DFT results

We ran HSE06 ΔSCF on r²SCAN+rVV10 geometries on a C atom (in C5H9O2; bonded to 3 H and C; one of 2 alike) of reacted acetylacetone (enol) (turned into C5H9O2 (with H from the slab, on Si)) on H–Si(100)(2×1) with one Si–H bond per dimer atom (at a coverage of 0.85/nm²) (remark: other products may be lower) and found that its core-level C 1s binding energy (from the vacuum level of the adsorbate-free surface, calibrated to one measured line) is 289.22 eV.

When P substituting for Sc at the Σ5 (210)[001] symmetric tilt grain boundary in L12 Al3Sc (substituting on the most open Sc site, one solute atom per 1.12 nm²) is calculated with r2SCAN meta-GGA (remark: not checked against measurements; the solute relaxes over 1 Å off that site), the segregation energy from a substitutional site in bulk Al3Sc (negative if bound) is -1.17 eV.

We ran HSE06 on r²SCAN geometries on an In atom (neighbours O at 2.05, 2.08, 2.19, 2.19 and 2.20 Å; nearest metal Zn at 3.03 Å; 4.69 Å from the defect) at an O vacancy (charge +1; the missing O was bonded to 2 Ga and 1 Zn; nearest metals Ga at 1.8 Å, Zn at 2.1 Å, Ga at 2.5 Å, In at 3.4 Å and In at 3.7 Å) in low-density a-InGaZnO<sub>4</sub> (ρ = 5.24 g/cm³) (remark: not checked against measurements; a learned potential made the glass; this method's Ga and In couplings were 30 to 70% too small in two measured radicals; the isotropic part lacks core polarization; this form is never the stable one in HSE06) and found that its isotropic ¹¹⁵In hyperfine coupling is 36.3 MHz, its principal ¹¹⁵In hyperfine value (smallest in size) is 35.0 MHz, its principal ¹¹⁵In hyperfine value (middle in size) is 35.5 MHz and its principal ¹¹⁵In hyperfine value (largest in size) is 38.6 MHz.

We ran LAK on Al substituting for Hf in amorphous HfO<sub>2</sub> sandwiched between Ru(0001) electrodes (d = 2.6 Å from the electrode's outermost plane, interface 1, 5 O + 3 Ru coordination, 10.5×10¹³ cm^-2) (remark: one site in one model; includes another atom's leaving its site) and found that its number of Bader electrons that the electrode gains from the defect is -0.45 and its Bader charge of the Al atom is 2.58 e.

We ran HSE06-D3(BJ)//r²SCAN+rVV10 on the reaction SiH2Cl2(g) → SiHCl2* + H* (dissociative adsorption; SiHCl2 goes to the C atom and H to the Si atom) at an atom of a step's edge and a top atom bonded to it (bare C and bare Si) on otherwise H-terminated 4H-SiC(0001) with bilayer steps (2.62 nm² supercell) (remark: r2SCAN+rVV10 missed its lab check on barriers) and found that its activation barrier (from the adsorbed state) is 0.27 eV, its transition-state energy (relative to the separated reactants) is -0.56 eV, its reverse barrier is 2.38 eV and its overall barrier (largest rise from any state to a later one) is 0.27 eV.

When an O vacancy in a stack of monoclinic HfO<sub>2</sub>(001) sandwiched between Ti<sub>3</sub>AlC(001) electrodes (distance to the outermost electrode plane 4.9 Å, interface 2, in HfO<sub>2</sub> (monoclinic), coordination 3 Hf, sheet density 7.5×10¹³ cm⁻²) is calculated with LAK (remark: one site in one model), the number of Bader electrons that the electrode gains from the defect is 0.02.

We ran HSE06 on r²SCAN geometries on Ru_i in amorphous LaAlO<sub>3</sub> (total charge -1, E<sub>F</sub> halfway between the band edges, sample mean over cells with the metal at each cell's lowest-energy site) (remark: not checked against measurements; a learned potential made the glass) and found that its solution energy (against a free Ru atom) is -0.66 eV.

When Mg-doped m-Hf<sub>0.5</sub>Zr<sub>0.5</sub>O<sub>2</sub> (P21/c), 3.12 cat% Mg, with 1.56% compensating O vacancies (+3% biaxial strain relative to the polar phase's (001) plane, lowest-energy orientation for this phase, one Zr<sub>16</sub>Hf<sub>15</sub>MgO<sub>63</sub> SQS cell) is calculated with r²SCAN+rVV10, the volume per cation site is 35.18 Å³ and the mean in-plane stress (positive if tensile) is 3.9 GPa.

When an isolated pair of neutral Al and Fe atoms (lowest electronic state found, relative to the separate atoms) is calculated with scalar-relativistic Hartree-Fock (remark: not checked against measurements), the interaction energy (1 Å apart) is 62.13 eV, the interaction energy (1.1 Å apart) is 40.60 eV, the interaction energy (1.2 Å apart) is 26.93 eV, the interaction energy (1.3 Å apart) is 18.54 eV, the interaction energy (1.4 Å apart) is 13.19 eV and the interaction energy (1.5 Å apart) is 9.625 eV.

When the gas-phase reaction [Ga(tBu)3]2 → 2 Ga(tBu)3 is calculated with PBE0-D3(BJ) (remark: the dimer is a loose pair), the dissociation enthalpy at 298 K is 37.1 kJ/mol and the reaction entropy at 298 K and 1 bar is 190 J/(mol K).

We ran a collision-limit estimate on ωB97M-V//PBE0-D3(BJ) with Lindemann falloff on the gas-phase reaction Al(CH3CH(CH3)O)(N(CH3)2)2 → Al(CH3CH(CH3)O)(N(CH3)2) + N(CH3)2 (remark: not checked against measurements) and found that its log10 of an upper bound on the rate constant in s⁻¹ (300 °C, in 100 Pa of N2) is -15.5.

When an O vacancy near the interface of amorphous HfO2 on amorphous InGaZn4O7 (2.7 Å into the amorphous InGaZn4O7 from interface 1) is calculated with r2SCAN meta-GGA (remark: one site in one model; a metastable level in HSE06; the glass itself may hold the carrier; the same calculation in HSE06 missed its lab check), the transition level above valence band of amorphous InGaZn4O7 (+1/0) is 1.27 eV.

When one gold atom on an unsupported 1H-WS<sub>2</sub> monolayer with two neighbouring sulfur vacancies on the upper side is calculated with r²SCAN+rVV10 (remark: not checked against measurements), the barrier to pass through the sheet from where it lands (from above) is 5.71 eV and the barrier to pass through the sheet from where it lands (from below) is 3.57 eV.

We ran rev-vdW-DF2 on isolated Ga atom on substrate-free 1H-NbS<sub>2</sub> single layer with a through-thickness S divacancy, one S atom missing from each face at the same lateral site (remark: not checked against measurements) and found that its barrier to pass through the sheet from where it lands is 1.38 eV.

We ran rev-vdW-DF2 on Al(acac)(CH<sub>3</sub>)<sub>2</sub>(ads) on Ru(0001) (acac: acetylacetonate) (remark: this method missed its lab check; a pose with a barely broken bond is lower; some starts fell apart, so it may be short-lived) and found that its adsorption energy (negative if bound) is -2.26 eV and its formation energy (against Al(s), CH4(g), H2O(g) and H2(g)) is 2.42 eV.

We ran rev-vdW-DF2 on the reaction Mo(CH2CHCH2)Cp(CO)2* + O* → Mo(cyclo[CCHCHCHCH])(CH2CHCH2)(CO)2* + OH* on Mo(111) (remark: this method puts whole depositions too far uphill) and found that its reaction energy (each species adsorbed separately) is -0.45 eV.